DFT results

With harmonic transition-state theory on rev-vdW-DF2, we obtain for CF3CHO(a) → CF3CO(a) + H(a) on the Ir(111) surface with a preadsorbed iodine density of 2.9 atoms/nm² (supercell area of 1.03 nm²) (remark: this method missed its lab check on clean surfaces' barriers; only an estimate, as no saddle converged) a log10(k_1/s⁻¹), forward step, T = 200 °C of 12.9, a log10(k_1/s⁻¹), forward step, T = 300 °C of 12.9, a log10(k_1/s⁻¹), forward step, T = 400 °C of 12.9 and a lg(k_rev/s⁻¹) at 300 °C, site-normalised, unit coverages of 7.3.
Calculations on HF* dissociation to F* and H* on the Rh(100) surface with harmonic transition-state theory on optB88-vdW//rev-vdW-DF2 (remark: the same calculation in rev-vdW-DF2 missed its lab check on barriers) yield a log10(k_1/s⁻¹), forward step, T = 200 °C of 8.6, a log10(k_1/s⁻¹), forward step, T = 300 °C of 9.1, a log10(k_1/s⁻¹), forward step, T = 400 °C of 9.5, a lg(k_rev/s⁻¹) at 300 °C, site-normalised, unit coverages of 6.1 and a log10 of the reactive sticking probability at 300 °C of -2.4.
With harmonic transition-state theory on RPBE//rev-vdW-DF2, we obtain for the reaction Ru(Me-amd)2(CO)2* → Ru(Me-amd)2(CO)* + CO* on Ru(0001) precovered with 4.4 C2H5 per nm² (1.59 nm² cell, Me-amd: N,N'-dimethylacetamidinate) (remark: the layer rearranges into a higher form than its reference, and a lower one may exist; the barrier may be too high, as the path starts above the reactants' lowest state; the search may have missed a lower arrangement of the layer; may be too fast, as any rise to the separated fragments isn't counted; the reactant is unbound in this method, so this means little) a log10(k_1/s⁻¹), forward step, T = 200 °C of 8.1, a log10(k_1/s⁻¹), forward step, T = 300 °C of 8.9 and a log10(k_1/s⁻¹), forward step, T = 400 °C of 9.5.